PBEsol gives Rb₄Cl₃F (No. 221) (remark: doubtful: the cell and its end members may not have kept one structure) an energy of mixing from RbF and RbCl in the Fm-3m structure of 59.84 meV/atom.

PBEsol gives As replacing O (site 3 of 3) in Na₁₄Mn₂O₉ (No. 147) (1 in 9) a lattice constant a of 6.830 Å, a lattice constant c of 9.787 Å, a mean distance from the doped site to its 8 nearest neighbours of 2.762 Å and a change in volume per atom of 11.36 %.

LDA predicts that F replacing O (4-fold site) in SrNbO₃ (No. 12) (1 in 18) has a lattice constant a of 7.926 Å, a lattice constant b of 7.935 Å, a lattice constant c of 4.020 Å, a mean distance from the doped site to its 2 nearest neighbours of 2.132 Å and a change in volume per atom of 0.659 %.

PET-OMAD-S (machine-learned potential) predicts that MgZnO₂ (112̄0) (No. 160) (9.8 Å film) has a surface energy of 1.23 J/m2.

rSCAN gives Pb replacing Al in Zr₂AlAsTe₂ (No. 115) (1 in 4) a density of states within about 0.4 eV of the Fermi level of 0.265 states/eV per atom.

PBE predicts that orthorhombic TiNiSi (100) (No. 62) (9.2 Å film) has a surface energy of 2.66 J/m2.

PBE+D3 gives a free-standing 2D crystal of In₂SeS (No. 164) (1 layer) (remark: doubtful) an electron affinity of 4.35 eV.

PBE predicts that a free-standing 2D crystal of InGa₅S₆ (remark: doubtful) has an electron affinity of 4.08 eV.

PBEsol predicts that a neutral Sn vacancy in Ba₂TiSnO₆ (No. 38) (40-atom cell) has a mean outward shift of the defect site's first shell of neighbours of 0.119 Å and a largest shift of a host atom of 0.217 Å.

HSE06 predicts that a (110)-oriented film of K₂SiF₆ (about 12 Å thick) has an ionization energy of 10.02 eV.

r2SCAN gives the (001) surface of rock-salt NaBr (Fm-3m) (9.1 Å film) an ionization energy of 6.73 eV.

GLLB-SC predicts that BiAsSb₂S₆ (No. 8) (remark: doubtful) has a mean electron effective mass of 0.42 m_e.